{"compound": "α-cristobalite SiO2(101) with a single-silanol density of 4.9 nm⁻²", "system": "band of the O-H stretch of hydrogen-bonded OH bonded to Si (the lower in wavenumber of 2 such; one mode per cell) at the reacting site after the step Hf-O-H* + GaMe3 → Hf-O-GaMe2* + CH4 (earlier: HfCl4 binds at O-H and loses Cl as HCl, then H2O replaces the grafted group's Cl with OH, releasing HCl (three times)), simulation cell of 1.6 nm²", "method": "rev-vdW-DF2", "remark": "not checked against measurements; the product may have lower forms", "IR intensity per cell from the dynamic dipole normal to the surface [km/mol]": 400}